Pd7 Si2 Y1 (I4/mmm) was studied in r2SCAN, where its heat of formation equals -0.77 eV atom⁻¹.
Dion–Jacobson layered perovskite potassium calcium niobate (P2₁/m) was studied in r2SCAN, where its ρ_calc equals 4.20 g cm⁻³.